SiH2(NEt2)2 adsorbed on 4H-SiC(0001), with one H on each top Si atom, molecular adsorption, coverage 0.64 nm⁻²
functional: r²SCAN+rVV10
remark: not checked against measurements
ΔE_ads (negative means binding): -0.50 eV

Ti(OiPr)4 adsorbed on Ge(100)-(2×1), with one OH and one H on each dimer, and every OH on the same side of the row, molecular adsorption, coverage 0.39 nm⁻²
functional: rev-vdW-DF2//r²SCAN+rVV10
remark: not checked against measurements; at best metastable, as a reacted form is lower in r2SCAN+rVV10
ΔE_ads (negative means binding): -0.98 eV

Ru(EtCp)2 adsorbed on Ru(10-15) precovered with 5.9 CO per nm², A = 1.69 nm²
functional: rev-vdW-DF2
remark: this method missed its lab check on clean surfaces; an adsorbate's ring lies on the surface, and has nearly left its metal
binding energy to the surface (negative if bound): -2.91 eV
ΔΔE_ads vs. clean surface (positive = weaker binding): 0.16 eV

SiMe3Cl adsorbed on AlN(0001), with three F for every four top Al atoms, molecular adsorption, coverage 1.00 nm⁻²
functional: rev-vdW-DF2//r²SCAN+rVV10
remark: not checked against measurements; the slab has an unscreened polarization field; at best metastable, as a reacted form is lower in r2SCAN+rVV10; a bond of the surface opens
ΔE_ads (negative means binding): -1.37 eV

N2H4/r-SnO2(110) (clean), molecular adsorption, coverage 0.78 nm⁻²
functional: RPBE-D3//r²SCAN+rVV10
remark: depends on the slab's thickness
ΔE_ads (negative means binding): -1.97 eV

ZrCp(NMe2)3 adsorbed on hydroxylated monoclinic HfO2(001), with 7.6 bridging OH per nm², molecular adsorption, coverage 0.95 nm⁻²
functional: HSE06-D3//r²SCAN+rVV10
remark: not checked against measurements; at best metastable, as a reacted form is lower in r2SCAN+rVV10
ΔE_ads (negative means binding): -1.60 eV

CF2 on GaN(10-10) with every top Ga capped by one OH and every top N capped by one H, molecular adsorption, coverage 1.01 nm⁻²
functional: rev-vdW-DF2//r²SCAN+rVV10
remark: not checked against measurements; at best metastable, as a reacted form is lower in r2SCAN+rVV10; a bond of the surface opens
ΔE_ads (negative means binding): -0.97 eV

CH3CH(CH3)OH on the Si/Ti-terminated (0001) surface of Ti5Si3
functional: rev-vdW-DF2
remark: this method missed its lab check; the program warned about an electronic state
binding energy to the surface (negative if bound): -1.21 eV
formation energy (gas-phase references: CH4, H2O, H2): 0.92 eV